Formula, Space group, System, Functional, Remark, Result
Mo(110)-(2×1) with 0.5 ML of O in threefold hollow sites, -, "surface Mo atom (bonded to 2 O and 10 Mo, and to N of the adsorbate; 1.1 Å below the adsorbate-free surface's top heavy atom) beside reacted imidazole (split into C3H3N2 (on Mo) and H (on Mo)), 0.89 nm⁻² coverage", RPBE ΔSCF on r2SCAN+rVV10 geometries, "its lab check passed, but had no case like this; other products may be lower", Mo 3d5/2 core-level binding energy relative to EF (calibrated against one experimental peak) 228.34 eV; Mo 3d5/2 core-level shift with respect to the substrate line 0.45 eV
gas-phase dissociative ionization e⁻ + Mo(MeCp)(CO)2 → Mo(CO)2⁺ + MeCp + 2 e⁻, -, -, PBE0-D3(BJ)//ωB97X-D3(BJ), not checked against measurements, thermochemical reaction threshold ΔE(0 K) 11.35 eV
single Ru dopant replacing a host atom 2.3 Å under the Pt(111) surface, -, -, rev-vdW-DF2, this method missed its lab check on pure metals, "E_sub (Ru replacing Pt, solid Ru and Pt as references) 0.01 eV; segregation energy relative to the equivalent site 4.6 Å below the surface (negative if this site is favored) 0.01 eV"
bilayer SnS2 in antiparallel alignment as it slides from the AbC AcB to the AbC BaC configuration, -, "biaxial strain ε = -2%, site order: bottom to top, uppercase = anion", DFT-LDA, not checked against measurements; the LDA lacks long-range dispersion, energy per unit area required to separate the layers 10.48 meV/Å^2
monoclinic HfO2(010) film with W(110) top and bottom electrodes and 5.6 × 10¹⁴ cm⁻² of extra oxygen, -, model's only O atom bonded to three W and two Hf in the monoclinic HfO2(010) in a stack, PBEsol on r2SCAN geometries, atoms' shifts narrowly missed their lab check; one small model of the interface; the shift's zero is unsure by a few tenths of an eV, initial-state O 1s binding-energy shift (relative to the mean line 3 to 5.5 Å from the metal in the monoclinic HfO2(010)) 1.12 eV
180° (010) wall between ferroelectric domains of Pca21 orthorhombic Zr0.944Ti0.056O2, -, "same tetragonal pattern on both sides, polar layers in registry, one random alloy configuration, 216-site supercell", r2SCAN+rVV10, -, a_single-domain 5.264 Å; lattice constant b (of a single domain) 5.042 Å; unit-cell parameter c in the single-domain state 5.069 Å
substitutional nitrogen impurity (N_O) in an amorphous oxide of Ga and Zn in the atomic ratio 5:1, -, "on a threefold O site with Ga neighbors at 1.83, 1.86 and 1.93 Å in the pristine host, Fermi energy at the conduction band edge, with respect to ½N2 and ½O2", HSE06 hybrid DFT, "a learned potential made the glass; not checked against measurements, and a related check on crystals missed; a single hole may be bound too weakly; one site in one model", E_f (q = 0) 4.34 eV
MoOBr3 adsorbed on Si-terminated Mo3Si(110), -, -, RPBE//rev-vdW-DF2, "the same calculation in rev-vdW-DF2 missed its lab check on binding energies; some starts fell apart, so it may be short-lived", harmonic Gibbs free energy of adsorption at 10 Pa and 200 °C 0.09 eV; harmonic Gibbs free energy of adsorption at 10 Pa and 300 °C 0.41 eV; harmonic Gibbs free energy of adsorption at 10 Pa and 400 °C 0.72 eV
alpha-Al2O3, -, "O-vacancy-assisted migration of O-site Cl, path: the lowest for long-range travel within one plane, charge +1", r2SCAN meta-GGA, a rival form or path lies close; a doubtful electronic state; not checked against measurements, "migration energy Em at ΔV/V0 = -1.5% (hydrostatic) 4.937 eV; migration energy Em at ΔV/V0 = +1.5% (hydrostatic) 4.701 eV; diffusion barrier at -2% equibiaxial strain in the (001) plane 5.160 eV; diffusion barrier at +2% equibiaxial strain in the (001) plane 4.421 eV; activation energy for migration in the most favorable orientation, uniaxially stressed along [100] to -1% strain 4.870 eV; activation energy for migration in the most favorable orientation, uniaxially stressed along [100] to +1% strain 4.706 eV"
HfZrO4, No. 7, "defect pair of a H interstitial and a H interstitial (H_i–H_i), atomically ordered alloy, global-minimum geometry for each charge state q", HSE06 hybrid DFT, not checked against measurements, "hydrostatic strain-induced shift in formation energy for charge state q = 0 at ΔV/V = -1.5% 107 meV; hydrostatic strain-induced shift in formation energy for charge state q = 0 at ΔV/V = +1.5% -100 meV; strain-induced shift in formation energy under -2% in-plane biaxial strain on (001), charge state q = 0 233 meV; strain-induced shift in formation energy under +2% in-plane biaxial strain on (001), charge state q = 0 -231 meV; formation energy change ΔE_form of the defect in charge state 0 (uniaxial stress ∥ [100], -1% strain) 28 meV; formation energy change ΔE_form of the defect in charge state 0 (uniaxial stress ∥ [100], +1% strain) -30 meV"
amorphous oxide with a metal composition of In:Ga:Zn = 10:1:1, -, "O atom (bonded to 3 In; 3.45 Å from the defect) at an O vacancy (charge 0; the missing O was bonded to 3 In; nearest metals In at 1.5 Å, In at 1.9 Å, In at 2.6 Å, In at 3.0 Å and In at 3.5 Å)", HSE06 on r2SCAN geometries, such values missed their lab check; a learned potential made the glass, ¹⁷O quadrupolar coupling constant C_Q 5.28 MHz
isolated system of one neutral molybdenum atom and one neutral gold atom, -, "lowest potential curve found, separated-atom asymptote set to zero", scalar-relativistic r2SCAN, not checked against measurements, interatomic potential at 0.8 Å 704.0 eV; interatomic potential at 0.9 Å 422.0 eV; interatomic potential at 1 Å 258.5 eV; interatomic potential at 1.1 Å 161.3 eV; interatomic potential at 1.2 Å 102.2 eV; interatomic potential at 1.3 Å 65.41 eV